Calculated properties

Formula  Space group  System  Method  Remark  Result
Mg2V3O8  P63mc  on the lattice of Mg2Mo3O8  GGA-PBEsol  -  magnetic moment 0.23 Bohr magnetons per atom
PtNO2F6  Cmmm  -  HSE06+D3(BJ)  doubtful: it relaxed to a cell whose proportions differ from the given one's by over 8%  magnetic moment 0.10 Bohr magnetons per atom
PtB  #63  lattice parameters set to NiB values  HSE06  without LO-TO splitting  maximum zone-center phonon frequency (no LO-TO splitting) 924 cm^-1
PtRh  #166  -  PET-OMAD-S (machine-learned potential)  -  elastic stiffness c44 118.4 GPa; Voigt-Reuss-Hill Poisson ratio ν_VRH 0.304; polycrystalline longitudinal sound velocity 5.057 km/s; S-wave velocity of the polycrystalline material 2.684 km/s; θ_D from the mean sound velocity 368.8 K